DFT results

clean TiN(100) vs. a-SiO$_2$ with 4.1 OH/nm², initial uptake of tricarbonyl(trimethylenemethane)ruthenium after the inhibitor butanal (100 Pa; a full layer wherever it stays), precursor pressure of 10 Pa / transition-state theory on r²SCAN+rVV10 (no better than guessing on published processes) (remark: this method missed its lab check on sticking probabilities; first steps on ideal surfaces, not a film's selectivity; one patch of a glass that a learned potential made; the reference surface relaxed to a lower form; the slab has a lower form; this approach missed its lab check on selectivity; uptake on TiN(100) is rough) / decimal log of the ratio of uptake rates on TiN(100) and on SiO$_2$ at 150 °C -23.8